diamond cubic silicon [Fd-3m, no. 227], Ag_Si, charge -2, spin 1/2, about C1 symmetry, nucleus: Si with 3 Si at 2.31 to 2.36 Å and 1 Ag at 2.40 Å, 3.79 Å from the atom with the most spin by hybrid DFT (HSE06) (remark: the isotropic part lacks core polarization) => isotropic ²⁹Si hyperfine coupling a -99.5 MHz, axial ²⁹Si hyperfine coupling b (A∥ = a + 2b) -16.2 MHz
4H-silicon carbide [P6_3mc, no. 186], V_C-O_C complex, 4H polytype, charge -1, spin 1/2, on the hexagonal site of C and the quasi-cubic site of C, about Cs symmetry, nucleus: Si with 2 C at 2.19 to 2.20 Å and 3 Si at 2.30 to 2.42 Å, with the most spin by DD-PBE0 on HSE06 geometries (remark: the isotropic part lacks core polarization) => isotropic ²⁹Si hyperfine coupling a -723 MHz, axial ²⁹Si hyperfine coupling b (A∥ = a + 2b) -6.37 MHz